Computed values

a mean-field microkinetic model on optB88-vdW//rev-vdW-DF2 (worse than guessing on published processes) gives thermal ALD of TiN on N/Ti-terminated TiN(100) from TiCl4, then H2, then NH3 (doses: 10 Pa for 2 s then 100 Pa for 10 s then 100 Pa for 10 s, with 5 s purges) (remark: this model missed its lab check; the model lacks some of a nitride's states, so a lack of growth may be false; no growth of TiN; that may be false, as this functional puts deposition too far uphill) a net N atom uptake per ALD cycle at 100 °C of 0.00 atoms/nm², a net Ti atom uptake per ALD cycle at 100 °C of 0.00 atoms/nm², a net N atom uptake per ALD cycle at 200 °C of 0.00 atoms/nm², a net Ti atom uptake per ALD cycle at 200 °C of 0.00 atoms/nm², a net N atom uptake per ALD cycle at 300 °C of 0.00 atoms/nm² and a net Ti atom uptake per ALD cycle at 300 °C of 0.00 atoms/nm².